Calculated properties

* solid Ni(thd)2(C7H18N2) (C7H18N2 has SMILES CN(C)CCCN(C)C), molecular crystal, space group P21/c, 4 formula units per primitive cell, an ordered model of a disordered crystal: r²SCAN-D4//rev-vdW-DF2 (remark: the same calculation in rev-vdW-DF2 missed its lab check on differences between like compounds) static sublimation energy without vibrational contributions 130.0 kJ/mol, Δ$_{sub}$H at 298 K (approximated by static Δ$_{sub}$E − 2RT) 125.0 kJ/mol, ΔE$_{disp}$ (D4 part of the static sublimation energy) 98.7 kJ/mol
* aqueous-phase scission of the silicon–tin bond in SiH$_{2}$(OH)-SnH$_{3}$ (a molecular model for SiGeSn) by the HF$_{2}$⁻ ion, 3 further explicit waters, etchant at 1 mol/L, associative path: r²SCAN-D4/SMD//B3LYP-D4 (remark: this method missed its lab check) free energy of the pre-reaction complex with respect to the isolated reactants at 25 °C 14.7 kJ/mol, ΔG(INT1, adduct) at 25 °C relative to separated reactants 27.3 kJ/mol, Gibbs energy of the 2nd intermediate with respect to the infinitely separated reactants at 25 °C (bond ruptured, new group attached to the centre) -20.3 kJ/mol, free energy of the third transition state (Si–F bond forming, hydrogen transfer) with respect to the isolated reactants at 25 °C -4.5 kJ/mol, relative free energy ΔG of the bond-cleaved intermediate Int3 bearing a new group on the centre at 25 °C (separated reactants taken as zero) -16.7 kJ/mol, ΔG(INT4) vs. separated reactants, bond cleaved and new group bound to the center, 25 °C -23.7 kJ/mol
* amorphous Ga-Zn-O with Ga:Zn = 2:1, O vacancy holding one H (charge +1): DFT (r2SCAN) (remark: not checked against measurements; a learned potential made the glass; without the cell's charged background, about 0.2 eV higher per unit of positive charge; with the core hole its sign may differ; some sites include a lasting rearrangement of the glass) average over 25 defect sites of the mean initial-state O 1s core-level binding-energy shift of O atoms within 4 Å of the defect, relative to the same atoms without the defect 0.08 eV, minimum over 25 defect sites of the mean initial-state O 1s core-level binding-energy shift of O atoms within 4 Å of the defect, relative to the same atoms without the defect -0.24 eV, initial-state O 1s core-electron binding energy shift (ΔCEBE) from the same atoms in the defect-free host, averaged over O within 4 Å of the defect, maximum of 25 sites sampled 0.32 eV
* inward diffusion of P at the Si/Ti-terminated Ti5Si3(0001) surface, 2.1 P atoms/nm², from its most stable site on the surface to that up to 2.15 Å deep: RPBE on rescaled rev-vdW-DF2 geometries (remark: not checked against measurements) ZPE-uncorrected overall barrier 2.25 eV
* m-ZrO$_{2}$, point defect Pt$_{\mathrm{Zr}}$, charge -3, spin 1/2, about C1 symmetry, nucleus: O with 4 Zr at 2.10 to 2.30 Å, 4.63 Å from the atom with the most spin: hybrid DFT (HSE06) (remark: this charge is never the stable one) local p-channel spin population (PAW-sphere projection) 0.005 electrons
* 6-atom Sb nanocluster on a bare rutile TiO$_{2}$(110) support, unreacted with the surface: HSE06+D3(BJ)//r²SCAN+rVV10 (remark: the same calculation in r2SCAN+rVV10 missed its lab check; depends on the slab's thickness) heaped or upright form energy, taken relative to the flat-lying form -0.76 eV
* Al(CH$_{3}$CH(CH$_{2}$)CH$_{3}$)2(Me-amd)(ads) on RuAl(110) (Al/Ru termination), Me-amd: N,N'-dimethylacetamidinate: rev-vdW-DF2 smallest bond length between Al of the adsorbate and Ru of the surface 2.61 Å, nearest-neighbor distance from adsorbate Al to surface Al 2.71 Å, smallest bond length between C of the adsorbate and Ru of the surface 2.52 Å, smallest bond length between H of the adsorbate and Ru of the surface 1.98 Å, smallest bond length between N of the adsorbate and Al of the surface 2.00 Å, smallest bond length between N of the adsorbate and Ru of the surface 2.26 Å
* GaN, (O$_{\mathrm{N}}$–Mn$_{\mathrm{Ga}}$) defect complex, in its lowest form at each charge: DD-r²SCAN (remark: the pair may not be bound; not checked against measurements) (+/2+) defect level above the top of the valence band 0.45 eV, pressure derivative of the (+2/+1) level position above the valence-band maximum 2 meV/GPa, pressure derivative of the (+2/+1) level depth below the conduction-band minimum 35 meV/GPa
* transition state in the aqueous cleavage of the Ge-Si bond of GeH2(SiH3)-SiH3 (a cluster model of SiGe) by HF, 2 further explicit waters, etchant at 1 mol/L, direct path with no adduct; at this point: Ge-F forms, Ge-Si breaks and 3 H transfers: B3LYP-D4/C-PCM length of the Ge–Si bond to the leaving group 3.116 Å, abs(ν$_{imag}$) 132 cm^-1, d(Ge–F) of the forming bond 1.875 Å, angle between the forming bond and the leaving-group bond 166 °
* aqueous-phase hydrolysis of the Si-O linkage by H$_{3}$O⁺ in the Si(OSiH$_{3}$)(OH)$_{2}$-OSiH$_{3}$ cluster representing SiO$_{2}$, 2 further explicit waters, etchant at 1 mol/L, associative path: PBE0-D3(BJ)/SMD//B3LYP-D4 (remark: this method missed its lab check; probably too high, as the hydronium must stay beside the bond) overall free-energy barrier ΔG‡ (25 °C, largest climb from the reactants or any earlier minimum) 86.5 kJ/mol, lg(k/s⁻¹) per bond from Eyring theory at 25 °C and c(etchant) = 1 mol/L -2.4
* uncovered (111) face of rhodium, band of the rock of CH3 bonded to Al (mixed with the Al-C stretch of CH3 bonded to Al; 2 modes per cell) at the reacting site after the step AlMe3 → AlMe2* + Me*, 1.0 nm² cell: rev-vdW-DF2 (remark: such values missed their lab check in r2SCAN+rVV10; the product may have lower forms) intensity-weighted band centre (harmonic) 640 cm^-1
* hydroxylated monoclinic HfO2(001), with 7.6 bridging OH per nm², band of the bend of OH bonded to two Hf (the 3rd highest in wavenumber of 4 such; 4 modes per cell) at the reacting site after the step O-H* + HfCl4 → O-HfCl3* + HCl, 1.1 nm² cell: r²SCAN+rVV10 (remark: such values missed their lab check in r2SCAN+rVV10; the product may have lower forms) intensity-weighted band centre (harmonic) 753 cm^-1, harmonic frequency of the deuterated isotopologue (D replacing H) 582 cm^-1
* clean Ir(111) single-crystal surface, ordered monolayer of the thiol C11H25NS (R-SH → RS* + ½ H2, R = 11-aminoundecyl), 4.49 molecules per nm², 2 per cell: optB88-vdW on rev-vdW-DF2 geometries (remark: not checked against measurements; a thicker slab probably binds a little more strongly) average reaction energy per adsorbate (uncoated surface and gas as reference, negative = favourable) -3.03 eV
* gas-phase reaction [Lu(OMe)3]2 → 2 Lu(OMe)3: ωB97M-V//PBE0-D3(BJ) (remark: not checked against measurements) Δ$_{r}$G (500 K, 1 bar) 183 kJ/mol, Δ$_{r}$G (700 K, 1 bar) 142 kJ/mol
* Ge, point defect H$_{\mathrm{i}}$, at the measured lattice, charge 0, spin 1/2, about D3d symmetry, nucleus: Ge with 4 Ge at 2.45 Å, 4.02 Å from the atom with the most spin, mean of 12 alike: PBEsol on HSE06 geometries (remark: this charge is never the stable one; probably depends on the cell's size) Voronoi spin population of the atom 0.004 electrons
* an S vacancy with added H near the interface of amorphous SiO2 on monolayer MoS2, 1.5 Å into the monolayer MoS2 from interface 1: r²SCAN+rVV10 (remark: one site in one model; not checked against measurements) binding energy (positive if bound) relative to interstitial H 0.4 Å into the monolayer MoS2 (Fermi level at the VBM of monolayer MoS2) 0.86 eV, binding energy (positive if bound) relative to interstitial H 0.4 Å into the monolayer MoS2 (Fermi level at mid-gap of monolayer MoS2) 1.25 eV